1. 6H-zinc(II) sulfide, started as P63mc (form 2): DFT (PBE) minimum optical phonon frequency ω_min at the Γ point (imaginary modes negative) 37.08 cm^-1, direction-averaged optical dielectric constant 5.902, polarization-averaged long-wavelength refractive index 2.429, birefringence Δn (ne − no) 0.008 [observed: ZnS (wurtzite, P63mc): size of the birefringence = 0.004 (single crystal, at 1400 nm); ZnS (zincblende, F-43m): electronic permittivity = 5, refractive index = 2.36 (single crystal, n0)]